Computed values

DFT (r2SCAN) run on In₆ReO₁₂ in R3̄, #148 finished: conduction-band effective mass parallel to the ab plane = 3.6 m_0, electron mass parallel to the c-axis = 4.8 m_0
DFT (r2SCAN) run on MgV₂Ir₃Sb₃ in Cc, #9 finished: occupation n_5p per Sb atom = 3.7, barycentre of the filled part of the Sb 5p band referenced to the valence band edge Ev = -3.92 eV
DFT (r2SCAN) run on Ba₂YAlO₅ in P2₁/c, #14 finished: cell volume per atom = 16.1 A^3/atom
r²SCAN+rVV10 run on C₁₀H₁₂MnO₄P in P1̄, #2 finished: occupation n_3d per Mn atom = 6.0, barycentre of the filled part of the Mn 3d band referenced to the valence band edge Ev = -1.71 eV, occupation n_1s per H atom = 0.7, barycentre of the filled part of the H 1s band referenced to the valence band edge Ev = -4.73 eV, occupation n_2p per C atom = 2.7, barycentre of the filled part of the C 2p band referenced to the valence band edge Ev = -4.79 eV
DFT (r2SCAN) run on SrCa₆Rh in C2/c, #15 finished: elastic constant C46 = 1.1 GPa
DFT (r2SCAN) run on Cs2Pd(SO4)2 in P-1 finished: energy separation between the two highest valence bands = 0.04 eV
r²SCAN+U+rVV10 run on Ni(O₂)Cl in P1̄, #2 finished: magnetization = 0.20 T, spin polarization P at the Fermi energy = 100 %
r²SCAN+rVV10 run on PbPtH₂F₈ in C2/m, #12 finished: electron mass parallel to the c-axis = 1.1 m_0, electron mass parallel to the b-axis = 1.5 m_0, effective electron mass along a* = 12 m_0